DFT results

Calculations on palladium monosilicide (P2₁3) with r²SCAN with the coupling to phonons yield a Sommerfeld coefficient γ (r2SCAN, SOC-corrected where applicable) of 1.30 mJ/(mol K²).

Calculations on LaAu₂Zn₃ (P6/mmm) with Eliashberg theory (on r²SCAN's linear response, with PBEsol's spin-orbit correction) yield a Sommerfeld coefficient γ (r2SCAN, SOC-corrected where applicable) of 15.24 mJ/(mol K²), a superconducting transition temperature from anisotropic Eliashberg theory in r2SCAN, including any correction for spin-orbit coupling of 6.4 K, a dimensionless e-ph coupling constant of 1.04, a Tc (isotropic Migdal–Eliashberg) of 5.8 K, a r2SCAN Fermi-surface spread of the superconducting gap Δk, including any spin-orbit correction of 70 % and a clean-limit London penetration depth (r2SCAN, with any spin-orbit correction) of 55 nm.

With Eliashberg theory (on r²SCAN's linear response, with PBEsol's spin-orbit correction), we obtain for LaMg₃Ir (P2₁/m) a Sommerfeld coefficient γ (r2SCAN, SOC-corrected where applicable) of 8.02 mJ/(mol K²), a superconducting transition temperature from anisotropic Eliashberg theory in r2SCAN, including any correction for spin-orbit coupling of 0.4 K, a dimensionless e-ph coupling constant of 0.43, a Tc (isotropic Migdal–Eliashberg) of 0.3 K, a clean-limit London penetration depth (r2SCAN, with any spin-orbit correction) of 87 nm and an intrinsic coherence length ξ0 (r²SCAN, SOC-corrected where applicable) of 1181 nm.

Calculations on TiGeSi (C2/c) with r²SCAN with the coupling to phonons yield a Sommerfeld coefficient γ (r2SCAN, SOC-corrected where applicable) of 3.39 mJ/(mol K²).

Calculations on Y₃PdAl₃Ge₂ (P6̄2m) with r²SCAN with the coupling to phonons yield a Sommerfeld coefficient γ (r2SCAN, SOC-corrected where applicable) of 10.60 mJ/(mol K²).

Calculations on HfZrC₂ (P4/mmm) with Eliashberg theory (on r²SCAN's linear response, with PBEsol's spin-orbit correction) yield a Sommerfeld coefficient γ (r2SCAN, SOC-corrected where applicable) of 1.14 mJ/(mol K²), a superconducting transition temperature from anisotropic Eliashberg theory in r2SCAN, including any correction for spin-orbit coupling of 0.0 K, a dimensionless e-ph coupling constant of 0.18, a Tc (isotropic Migdal–Eliashberg) of 0.0 K, a product λ⟨ω²⟩ of EPC constant and mean square phonon frequency in r2SCAN, with any SOC correction of 457 meV² and a r2SCAN logarithmically averaged phonon energy ħω_log, with the spin-orbit coupling correction if any of 40.4 meV.

Calculations on Mg6Pd (Cmcm) with r²SCAN with the coupling to phonons yield a Sommerfeld coefficient γ (r2SCAN, SOC-corrected where applicable) of 7.02 mJ/(mol K²).

Calculations on Sc₃GaN₂ (P6₃/mmc) with r²SCAN with the coupling to phonons yield a Sommerfeld coefficient γ (r2SCAN, SOC-corrected where applicable) of 10.36 mJ/(mol K²).

With Eliashberg theory (on r²SCAN's linear response, with PBEsol's spin-orbit correction), we obtain for CsPt₂P₂ (C2/m) a Sommerfeld coefficient γ (r2SCAN, SOC-corrected where applicable) of 5.07 mJ/(mol K²), a superconducting transition temperature from anisotropic Eliashberg theory in r2SCAN, including any correction for spin-orbit coupling of 1.5 K, a dimensionless e-ph coupling constant of 0.52, an isotropic Eliashberg Tc (r2SCAN, SOC-corrected where applicable) of 1.1 K, a clean-limit London penetration depth (r2SCAN, with any spin-orbit correction) of 71 nm and an intrinsic coherence length ξ0 (r²SCAN, SOC-corrected where applicable) of 528 nm.

Calculations on AsTeSe₄ (C2/m) with Eliashberg theory (on r²SCAN's linear response, with PBEsol's spin-orbit correction) yield a Sommerfeld coefficient γ (r2SCAN, SOC-corrected where applicable) of 11.15 mJ/(mol K²), a superconducting transition temperature from anisotropic Eliashberg theory in r2SCAN, including any correction for spin-orbit coupling of 1.8 K, a dimensionless e-ph coupling constant of 0.59, a Tc (isotropic Migdal–Eliashberg) of 1.3 K, a clean-limit London penetration depth (r2SCAN, with any spin-orbit correction) of 84 nm and an intrinsic coherence length ξ0 (r²SCAN, SOC-corrected where applicable) of 272 nm.

Calculations on TiNbB₂ (Amm2) with r²SCAN with the coupling to phonons yield a Sommerfeld coefficient γ (r2SCAN, SOC-corrected where applicable) of 5.08 mJ/(mol K²).

Calculations on Y₄Pt₃Ga (Pmm2) with Eliashberg theory (on r²SCAN's linear response, with PBEsol's spin-orbit correction) yield a Sommerfeld coefficient γ (r2SCAN, SOC-corrected where applicable) of 17.65 mJ/(mol K²), a superconducting transition temperature from anisotropic Eliashberg theory in r2SCAN, including any correction for spin-orbit coupling of 0.5 K, a dimensionless e-ph coupling constant of 0.43, a Tc (isotropic Migdal–Eliashberg) of 0.3 K, a clean-limit London penetration depth (r2SCAN, with any spin-orbit correction) of 71 nm and an intrinsic coherence length ξ0 (r²SCAN, SOC-corrected where applicable) of 1137 nm.